DFT results

* a-InGaZnO (In:Ga:Zn = 1:2:1), Zn atom (bonded to 5 O; 3.24 Å from the defect) at interstitial H (charge -1; as H on metal; nearest metals Zn at 1.8 Å, In at 1.9 Å, Zn at 2.8 Å, Ga at 3.0 Å and Zn at 3.2 Å): HSE06 on r2SCAN geometries (remark: such values missed their lab check; a learned potential made the glass; usually not the lowest form at this charge; includes a lasting rearrangement of the glass) ⁶⁷Zn NQCC (C_Q) 19.0 MHz
* indium zinc oxide (amorphous, 1 In per 3 Zn), Zn atom (bonded to 4 O; to 5 O without the defect; 2.59 Å from the defect) at interstitial H (charge +1; as a hydroxyl; nearest metals Zn at 2.5 Å, Zn at 2.5 Å, Zn at 2.6 Å, Zn at 2.6 Å and Zn at 2.6 Å): r²SCAN (remark: such values missed their lab check; a learned potential made the glass; includes a lasting rearrangement of the glass) ⁶⁷Zn NQCC (C_Q) -15.9 MHz, EFG tensor asymmetry 0.47
* amorphous InGaZnO4 of low density (5.53 g/cm³), Zn atom (bonded to 3 O; to 4 O without the defect; 1.82 Å from the defect) at an O vacancy (charge 0; the missing O was bonded to 2 Ga and 2 Zn; nearest metals Ga at 1.2 Å, Zn at 1.8 Å, Zn at 1.9 Å, Ga at 2.6 Å and Ga at 2.9 Å): HSE06 on r2SCAN geometries (remark: such values missed their lab check; a learned potential made the glass) ⁶⁷Zn NQCC (C_Q) 15.8 MHz
* amorphous In-Ga-Zn oxide (In:Ga:Zn = 2:1:2), Zn atom (neighbours O at 1.89, 1.91, 1.94 and 2.01 Å; nearest metal Ga at 2.86 Å; 3.48 Å from the defect) at an O vacancy (charge +2; the missing O was bonded to 1 In and 3 Zn; nearest metals Zn at 1.8 Å, Zn at 2.7 Å, In at 3.1 Å, Zn at 3.5 Å and Ga at 3.6 Å): HSE06 on r2SCAN geometries (remark: such values missed their lab check; a learned potential made the glass; includes a lasting rearrangement of the glass) ⁶⁷Zn NQCC (C_Q) 20.8 MHz, EFG tensor asymmetry 0.28
* amorphous In-Ga-Zn oxide (In:Ga:Zn = 3:1:2), Zn atom (bonded to 4 O at 1.88 to 2.05 Å), defect-free, quenched sample 2: r2SCAN with semicore states (remark: such values missed their lab check; a learned potential made the glass) ⁶⁷Zn NQCC (C_Q) -22.4 MHz
* a-InGaZnO (In:Ga:Zn = 4:2:3), Zn atom (bonded to 5 O; 3.90 Å from the defect) at interstitial H (charge -1; as H on metal; nearest metals Zn at 1.7 Å, Zn at 1.8 Å, In at 2.4 Å, In at 3.2 Å and Ga at 3.2 Å): r²SCAN (remark: such values missed their lab check; a learned potential made the glass; usually not the lowest form at this charge; includes a lasting rearrangement of the glass) ⁶⁷Zn NQCC (C_Q) 35.8 MHz, EFG tensor asymmetry 0.29
* gallium zinc oxide (amorphous, 1 Ga per 2 Zn), Zn atom (bonded to 4 O; 2.94 Å from the defect) at an O vacancy holding one H (charge -1; as H on metal; the missing O was bonded to 4 Zn; nearest metals Zn at 1.6 Å, Zn at 1.8 Å, Zn at 1.9 Å, Zn at 2.1 Å and Zn at 2.9 Å): HSE06 on r2SCAN geometries (remark: such values missed their lab check; a learned potential made the glass; it may ionize in a larger cell; metals trap two of the electrons, and in HSE06 such forms are almost never as stable as charge +1) ⁶⁷Zn NQCC (C_Q) 19.2 MHz
* amorphous In-Ga-Zn oxide (In:Ga:Zn = 2:1:1), Zn atom (bonded to 4 O; 3.14 Å from the defect) at interstitial H (charge -1; as a hydroxyl; nearest metals In at 2.6 Å, Zn at 2.6 Å, In at 2.6 Å, In at 2.6 Å and Zn at 2.7 Å): HSE06 on r2SCAN geometries (remark: such values missed their lab check; a learned potential made the glass; it may ionize in a larger cell; metals trap two of the electrons, and in HSE06 such forms are almost never as stable as charge +1) ⁶⁷Zn NQCC (C_Q) 26.5 MHz